Computed values

crystal & symmetry & case & functional & remark & result & observed \\
\hline
tetragonal LaIr2B2N & I4/mmm, #139 & - & SevenNet-0 (machine-learned potential) & - & formation energy from the elements -0.87 eV/atom & - \\
monoclinic RbTlS5 & Cm, #8 & - & MACE-MPA-0 (machine-learned potential) & doubtful: it relaxed to a cell whose proportions differ from the given one's by over 8% & compression modulus 6 GPa & - \\
tetragonal Sr4BaTe5 & I4/mmm, #139 & - & mTASK & - & calculated lowest direct bandgap 3.414 eV & - \\
rhombohedral perovskite lanthanum aluminium oxide & - & uniaxial strain ε = +1.2% along [1-100] & HSE06+BSE & - & index of refraction n at a wavelength of 589 nm accounting for electron-hole attraction 2.155 & unstrained LaAlO3 (R-3c): refractive index 2 (single crystal, at 611 nm) \\
tetragonal Mg5CdZn4Sn2 & I4/mmm, #139 & - & r²SCAN+rVV10 & - & D(E) averaged from about 0.4 eV below to about 0.4 eV above EF 0.344 states/eV per atom & - \\
orthorhombic NiPdAgIn & Pmmm, #47 & - & HSE06 & - & lowest optical phonon frequency at Γ (imaginary shown as negative) 91.38 cm⁻¹ & - \\
BaCa3Zn4Ge4 & C2/m & - & HSE06 & - & calculated band gap 0.00 eV & - \\
trigonal GeS (germanium(II) sulfide) & P3m1, #156 & (0001) in-plane biaxial strain of +1% & PBEsol on HSE06 bands with spin–orbit coupling & doubtful & electron mobility perpendicular to the strained plane at 300 K 66.76 cm² V⁻¹ s⁻¹ & - \\